1. CH2C(C)O* → CHC(C)O* + H* on Mo(321): harmonic transition-state theory on rev-vdW-DF2 (remark: this method missed its lab check on barriers) log10 of the forward rate constant in s⁻¹ (200 °C) 8.8, log10 of the forward rate constant in s⁻¹ (300 °C) 9.6, log10 of the forward rate constant in s⁻¹ (400 °C) 10.1, log10 of the backward rate constant in s⁻¹ (300 °C, per site at unit coverages) 4.5
2. planar-constrained layered hexagonal phase of Al0.67Sc0.33N with 8.33% of the cations replaced by Be and 8.33% of the anions by O, σ = 0, single SQS configuration, Al28Sc16Be4N44O4: r²SCAN+rVV10 effective coordination number of N 4.3, mean bond length of N 1.983 Å, effective coordination number of O 3.0, mean bond length of O 1.925 Å
3. amorphous Al2O3 with 7.2 OH per nm², tricarbonyl(2,3-dimethylbutadiene)ruthenium adsorbed, 1.11 nm² cell: rev-vdW-DF2//r²SCAN+rVV10 (remark: not checked against measurements; one patch of a glass that a learned potential made; the slab has a lower form) molecular adsorption energy (negative if bound) -0.85 eV
4. Si(110) with adsorbed H covering the rest of the surface, band of the Si-H stretch of SiH bonded to Ge and two Si (one mode per cell) at the reacting site before the step SiH2Cl2(g) → SiH2Cl* + Cl* (at two bonded surface atoms (bare Ge and bare Ge)), cell covering 1.3 square nanometres: PBEsol (remark: not checked against measurements) infrared intensity (per cell, field normal to the surface) 6.6 km/mol
5. the gas-phase reaction Ru(CO)4(thf) → Ru(CO)4 + THF, thf: tetrahydrofuran: a collision-limit estimate on PBE0-D3(BJ) (remark: not checked against measurements) log10 of an upper bound on the high-pressure rate constant in s⁻¹ (200 °C) 12.0
6. N2H4 adsorbed on the hydrogen-terminated Si0.5Ge0.5(100) surface with a (2×1) dimer reconstruction and a single H on each dimer atom, not dissociated, surface concentration 0.82E14 cm-2: HSE06-D3//r²SCAN+rVV10 (remark: not checked against measurements; one random arrangement of the alloy) adsorption energy (negative if bound) -0.34 eV
7. biaxially strained (+1.5%) clean Ge(001)-(2×1), reaction Si2H6(g) → SiH3* + SiH3* (dissociative adsorption; the two halves go to facing atoms of two dimer rows) at whichever two nearby dimer atoms give the lowest path (bare Ge and bare Ge), cell cross-section 2.64 nm² parallel to the surface: transition-state theory on HSE06-D3(BJ)//r²SCAN+rVV10 (remark: r2SCAN+rVV10 missed its lab check on barriers; a lower path may exist) log10 of the rate of crossing the barrier in s⁻¹ (from the gas at 1 Torr, per free site, 300 °C) -1.8, log10 of the rate of crossing the barrier in s⁻¹ (from the gas at 1 Torr, per free site, 400 °C) -1.4, log10 of the rate of crossing the barrier in s⁻¹ (from the gas at 1 Torr, per free site, 500 °C) -1.0, log10 of the rate constant of crossing the barrier in s⁻¹ (from the adsorbed state, 300 °C) 3.0, log10 of the rate constant of crossing the barrier in s⁻¹ (from the adsorbed state, 400 °C) 4.3, log10 of the rate constant of crossing the barrier in s⁻¹ (from the adsorbed state, 500 °C) 5.3
8. gas-phase DEA channel InH(NH2)2 + e⁻ → InH(NH2) + NH2⁻: r²SCAN-D4//ωB97X-D3(BJ) (remark: not checked against measurements) thermochemical threshold energy at 0 K 2.39 eV
9. first transition state in the aqueous cleavage of the Si-N bond of Si(NH2)3-N(SiH3)2 (a cluster model of silicon nitride) by water (helped by ethylenediamine), 3 further explicit waters, etchant at 1 mol/L, associative path; at this point: Si-O forms and H transfer: ωB97M-V/SMD//B3LYP-D4 Si-N Wiberg bond order (bond to the leaving group) 0.66, intrinsic atomic orbital charge on the central Si 1.69 e, intrinsic atomic orbital charge on the leaving N -1.32 e, Si-O Wiberg bond order (forming bond) 0.41
10. C15 LaOs2 (space group Fd-3m), r2SCAN structure: r²SCAN+SOC ballistic conductance per area (across the (001) plane) 0.649 ×10¹⁵ S/m², ballistic conductance per area (across the (110) plane) 0.637 ×10¹⁵ S/m², ballistic conductance per area (across the (111) plane) 0.632 ×10¹⁵ S/m²
11. isolated neutral Li–C diatomic system, screened-to-unscreened ratio of the internuclear potential, for the lowest state found: scalar-relativistic r²SCAN (remark: not checked against measurements) screening function (1.2 Å apart) 0.0110, screening function (1.3 Å apart) 0.00192, screening function (1.4 Å apart) -0.00518, screening function (1.5 Å apart) -0.0106
12. B segregated at the Σ7 (21-30)[0001] symmetric tilt grain boundary in hcp Ru, one impurity atom per 0.61 nm²: r2SCAN (remark: this method missed its lab check) segregation energy from an interstitial site in bulk Ru (negative if bound) (most stable site) -1.95 eV